Computed values

When an In atom (bonded to 6 O at 2.14 to 2.25 Å) in amorphous In-Zn mixed oxide with a molar In-to-Zn ratio of 2:1 (defect-free, quenched sample 7) is calculated with LAK on r²SCAN geometries (remark: such values missed their lab check, which had only other elements; a learned potential made the glass), the ¹¹⁵In quadrupolar coupling constant C_Q is 142 MHz.

When an In atom (bonded to 6 O; 2.42 Å from the defect) at an O vacancy (charge +2; the missing O was bonded to 3 In; nearest metals In at 2.0 Å, In at 2.3 Å, In at 2.4 Å, Ga at 3.1 Å and Ga at 3.4 Å) in amorphous mixed oxide of indium, gallium and zinc in the atomic proportions 3:2:1 is calculated with HSE06 on r²SCAN geometries (remark: such values missed their lab check, which had only other elements; a learned potential made the glass), the ¹¹⁵In quadrupolar coupling constant C_Q is 106 MHz.

We ran LAK on r²SCAN geometries on an In atom (bonded to 7 O at 2.17 to 2.39 Å) in amorphous In-Ga mixed oxide with a molar In-to-Ga ratio of 2:1 (defect-free, quenched sample 5) (remark: such values missed their lab check, which had only other elements; a learned potential made the glass) and found that its ¹¹⁵In quadrupolar coupling constant C_Q is 136 MHz.

We ran LAK on r²SCAN geometries on an In atom (bonded to 6 O; 3.69 Å from the defect) at an O vacancy holding two H (charge 0; as two H on metals; the missing O was bonded to 2 In and 2 Zn; nearest metals In at 2.1 Å, Zn at 2.2 Å, Zn at 2.4 Å, In at 2.8 Å and Zn at 3.0 Å) in amorphous In-Zn oxide (In:Zn = 1:2) (remark: such values missed their lab check, which had only other elements; a learned potential made the glass; includes a lasting rearrangement of the glass; the sign means little, as η is near 1) and found that its ¹¹⁵In quadrupolar coupling constant C_Q is 193 MHz.

We ran LAK on r²SCAN geometries on an In atom (bonded to 5 O at 2.07 to 2.24 Å) in amorphous mixed oxide of indium, gallium and zinc in the atomic proportions 2:1:3 (defect-free, quenched sample 4) (remark: such values missed their lab check, which had only other elements; a learned potential made the glass) and found that its ¹¹⁵In quadrupolar coupling constant C_Q is 241 MHz.

We ran LAK on r²SCAN geometries on an In atom (bonded to 5 O at 2.06 to 2.30 Å) in amorphous In2O3 (defect-free, quenched sample 5) (remark: such values missed their lab check, which had only other elements; a learned potential made the glass) and found that its ¹¹⁵In quadrupolar coupling constant C_Q is 201 MHz.

We ran LAK on r²SCAN geometries on an In atom (bonded to 4 O and 1 H; to 5 O without the defect; 2.01 Å from the defect) at an O vacancy with one H 3.4 Å away (charge -1; as H on metal; the missing O was bonded to 3 In and 1 Zn; the metals nearest to the vacant site are In at 1.7 Å, In at 2.0 Å, In at 2.4 Å, In at 2.5 Å and Zn at 3.7 Å) in amorphous In-Zn mixed oxide with a molar In-to-Zn ratio of 5:1 (remark: such values missed their lab check, which had only other elements; a learned potential made the glass; the structure isn't a minimum in HSE06; it may ionize in a larger cell; metals trap two of the electrons, and in HSE06 such forms are almost never as stable as charge +1) and found that its ¹¹⁵In quadrupolar coupling constant C_Q is 124 MHz.

When an In atom (bonded to 5 O at 2.04 to 2.19 Å) in amorphous In-Ga-Zn oxide (In:Ga:Zn = 3:1:1) (defect-free, quenched sample 7) is calculated with LAK on r²SCAN geometries (remark: such values missed their lab check, which had only other elements; a learned potential made the glass), the ¹¹⁵In quadrupolar coupling constant C_Q is 306 MHz.

We ran r²SCAN on an In atom (bonded to 5 O; 3.87 Å from the defect) at an O vacancy holding two H (charge 0; as two H on metals; the missing O was bonded to 4 In; nearest metals In at 2.1 Å, In at 2.2 Å, In at 2.3 Å, In at 2.4 Å and Ga at 3.2 Å) in amorphous mixed oxide of indium, gallium and zinc in the atomic proportions 4:1:1 (remark: such values missed their lab check, which had only other elements; a learned potential made the glass) and found that its ¹¹⁵In quadrupolar coupling constant C_Q is -193 MHz and its asymmetry parameter η of the electric field gradient tensor is 0.41.

When an In atom (bonded to 6 O; 3.63 Å from the defect) at interstitial H (charge -1; as H on metal; nearest metals In at 1.7 Å, In at 2.1 Å, In at 2.9 Å, Ga at 3.0 Å and In at 3.6 Å) in amorphous In-Ga mixed oxide with a molar In-to-Ga ratio of 3:1 is calculated with HSE06 on r²SCAN geometries (remark: such values missed their lab check, which had only other elements; a learned potential made the glass; usually not the lowest form at this charge; includes a lasting rearrangement of the glass), the ¹¹⁵In quadrupolar coupling constant C_Q is 166 MHz.

When an In atom (bonded to 6 O; 3.82 Å from the defect) at an O vacancy (charge +2; the missing O was bonded to 3 In and 1 Ga; nearest metals In at 2.3 Å, Ga at 2.4 Å, In at 2.6 Å, In at 2.8 Å and In at 3.8 Å) in amorphous In-Ga mixed oxide with a molar In-to-Ga ratio of 1:1 is calculated with r²SCAN (remark: such values missed their lab check, which had only other elements; a learned potential made the glass), the ¹¹⁵In quadrupolar coupling constant C_Q is -77 MHz and the asymmetry parameter η of the electric field gradient tensor is 0.45.

We ran LAK on r²SCAN geometries on an In atom (bonded to 6 O; 3.46 Å from the defect) at interstitial H (charge -1; as a hydroxyl; nearest metals Ga at 2.3 Å, Ga at 2.5 Å, Ga at 2.5 Å, Ga at 2.9 Å and In at 3.3 Å) in amorphous mixed oxide of indium, gallium and zinc in the atomic proportions 1:4:1 (remark: such values missed their lab check, which had only other elements; a learned potential made the glass; metals trap two of the electrons, and in HSE06 such forms are almost never as stable as charge +1; includes a lasting rearrangement of the glass) and found that its ¹¹⁵In quadrupolar coupling constant C_Q is 108 MHz.

We ran HSE06 on r²SCAN geometries on an In atom (with a share of the trapped electrons; neighbours O at 2.08, 2.10, 2.11 and 2.20 Å; nearest metal In at 2.86 Å; 2.07 Å from the defect) at an O vacancy (charge 0; the missing O was bonded to 2 In and 1 Zn; nearest metals In at 1.8 Å, Zn at 2.0 Å, In at 2.1 Å, In at 3.5 Å and Ga at 3.5 Å) in amorphous mixed oxide of indium, gallium and zinc in the atomic proportions 4:2:3 (remark: such values missed their lab check, which had only other elements; a learned potential made the glass) and found that its ¹¹⁵In quadrupolar coupling constant C_Q is 139 MHz and its asymmetry parameter η of the electric field gradient tensor is 0.40.

We ran r²SCAN on an In atom (bonded to 6 O; 3.95 Å from the defect) at an O vacancy holding two H (charge 0; as two H on metals; the missing O was bonded to 3 Ga; nearest metals Ga at 1.9 Å, Ga at 2.3 Å, Ga at 2.4 Å, Ga at 2.9 Å and Ga at 3.0 Å) in amorphous In-Ga oxide (In:Ga = 1:2) (remark: such values missed their lab check, which had only other elements; a learned potential made the glass) and found that its ¹¹⁵In quadrupolar coupling constant C_Q is 156 MHz and its asymmetry parameter η of the electric field gradient tensor is 0.28.

When an In atom (bonded to 5 O; to 4 O without the defect; 3.41 Å from the defect) at an O vacancy with one H 3.4 Å away (charge -1; as H on metal; the missing O was bonded to 3 In and 1 Zn; the metals nearest to the vacant site are Zn at 1.6 Å, In at 1.9 Å, In at 1.9 Å, In at 2.8 Å and In at 3.4 Å) in amorphous In-Zn mixed oxide with a molar In-to-Zn ratio of 1:1 is calculated with HSE06 on r²SCAN geometries (remark: such values missed their lab check, which had only other elements; a learned potential made the glass; it may ionize in a larger cell; metals trap two of the electrons, and in HSE06 such forms are almost never as stable as charge +1), the ¹¹⁵In quadrupolar coupling constant C_Q is -190 MHz.

When an In atom (bonded to 5 O at 2.09 to 2.18 Å) in amorphous In-Zn mixed oxide with a molar In-to-Zn ratio of 1:5 (defect-free, quenched sample 5) is calculated with LAK on r²SCAN geometries (remark: such values missed their lab check, which had only other elements; a learned potential made the glass), the ¹¹⁵In quadrupolar coupling constant C_Q is 199 MHz.

When an In atom (bonded to 5 O; to 4 O without the defect; 3.56 Å from the defect) at interstitial H (charge +1; as a hydroxyl; nearest metals Ga at 2.4 Å, Ga at 2.6 Å, In at 2.8 Å, In at 3.1 Å and Zn at 3.3 Å) in amorphous InGaZnO₄ with a low mass density of 5.24 g cm⁻³ is calculated with r²SCAN (remark: such values missed their lab check, which had only other elements; a learned potential made the glass; includes a lasting rearrangement of the glass), the ¹¹⁵In quadrupolar coupling constant C_Q is 373 MHz and the asymmetry parameter η of the electric field gradient tensor is 0.67.

We ran r²SCAN on an In atom (bonded to 6 O; to 5 O without the defect; 2.72 Å from the defect) at interstitial H (charge -1; as a hydroxyl; nearest metals Ga at 2.4 Å, In at 2.6 Å, In at 2.7 Å, In at 2.7 Å and In at 3.2 Å) in amorphous mixed oxide of indium, gallium and zinc in the atomic proportions 10:1:1 (remark: such values missed their lab check, which had only other elements; a learned potential made the glass; metals trap two of the electrons, and in HSE06 such forms are almost never as stable as charge +1; includes a lasting rearrangement of the glass) and found that its ¹¹⁵In quadrupolar coupling constant C_Q is 185 MHz and its asymmetry parameter η of the electric field gradient tensor is 0.37.

We ran r²SCAN with semicore states on an In atom (bonded to 6 O at 2.10 to 2.56 Å) in amorphous mixed oxide of indium, gallium and zinc in the atomic proportions 2:1:2 (defect-free, quenched sample 6) (remark: such values missed their lab check, which had only other elements; a learned potential made the glass) and found that its ¹¹⁵In quadrupolar coupling constant C_Q is 241 MHz.

We ran r²SCAN on an In atom (bonded to 5 O and 1 H; to 5 O without the defect; 2.30 Å from the defect) at an O vacancy holding one H (charge -1; as H on metal; the missing O was bonded to 1 In, 1 Ga and 1 Zn; nearest metals Ga at 1.5 Å, In at 1.9 Å, Zn at 2.4 Å, Ga at 3.4 Å and Ga at 3.6 Å) in amorphous In-Ga-Zn oxide (In:Ga:Zn = 2:1:1) (remark: such values missed their lab check, which had only other elements; a learned potential made the glass; it may ionize in a larger cell; metals trap two of the electrons, and in HSE06 such forms are almost never as stable as charge +1) and found that its ¹¹⁵In quadrupolar coupling constant C_Q is -313 MHz and its asymmetry parameter η of the electric field gradient tensor is 0.61.

When an In atom (bonded to 5 O and 1 H; to 5 O without the defect; 2.03 Å from the defect) at interstitial H (charge -1; as H on metal; nearest metals Zn at 1.6 Å, In at 2.0 Å, Zn at 2.4 Å, Zn at 2.6 Å and Zn at 3.2 Å) in amorphous mixed oxide of indium, gallium and zinc in the atomic proportions 5:1:6 is calculated with HSE06 on r²SCAN geometries (remark: such values missed their lab check, which had only other elements; a learned potential made the glass; usually not the lowest form at this charge; includes a lasting rearrangement of the glass), the ¹¹⁵In quadrupolar coupling constant C_Q is 267 MHz.